Calculated properties

PET-MAD-S 1.6 (machine-learned potential) run on Cs₃F₂Cl in P3̄m1, #164 finished: bulk modulus B0 = 21 GPa
optB88-vdW run on Ba2PbSrO4 in Cmmm finished: bulk modulus B0 = 85 GPa